DFT results

Formula; Symmetry; Case; Method; Remark; Result
RbIn3Cr2O8(OH)6; R-3m, rhombohedral; holes; HSE06 with spin–orbit coupling; -; "Seebeck coefficient at 600 K (doping 1e+18 per cm³) 641 μV/K; Seebeck coefficient at 600 K (doping 1e+19 per cm³) 442 μV/K; Seebeck coefficient at 600 K (doping 1e+20 per cm³) 246 μV/K; Seebeck coefficient at 600 K (doping 1e+21 per cm³) 73 μV/K"
AgPdRhO4; Imma; holes; r2SCAN with spin–orbit coupling; The undoped crystal's own electrons and holes change the coefficient by 10 μV/K or more up to 10¹⁸ per cm³ at 300 K, up to 10²⁰ at 600 K and up to 10²¹ at 900 K, and the second set's often at heavier doping and lower temperature too. Those values, of which some even have their sign reversed, hang on the gap, and on giving electrons and holes the same relaxation time. r2SCAN usually makes a gap too narrow. HSE06 gives these bands a gap of 1.21 eV; "Seebeck coefficient at 900 K (doping 1e+18 per cm³) -137 μV/K; Seebeck coefficient at 900 K (doping 1e+19 per cm³) -129 μV/K; Seebeck coefficient at 900 K (doping 1e+20 per cm³) -30 μV/K; Seebeck coefficient at 900 K (doping 1e+21 per cm³) 208 μV/K"